Calculated properties

| Formula | Space group | Case | Functional | Remark | Energy of formation [eV] |
|---|---|---|---|---|---|
| PbN3Cl | P21/m | neutral N vacancy (site 3 of 3), 40-atom cell, from the pure elements | PET-OMat-S (machine-learned potential) | - | -0.67 |
| Ta₂CN | P-3m1, #164 | neutral Ta vacancy (next to 3 C and 3 N), 32-atom cell, from the pure elements | MACE-MPA-0 (machine-learned potential) | - | 2.68 |
| CaMg₃O₄ | Pmmm, #47 | neutral O vacancy (site 3 of 3), 32-atom cell, from the pure elements | DFT (r2SCAN) | - | 7.20 |
| CsCrTe₂ | R-3m, #166 | neutral Te antisite on the Cr site, 28-atom cell, from the pure elements | r2SCAN+rVV10 | doubtful: it includes the strain energy of another functional's geometry | 2.12 |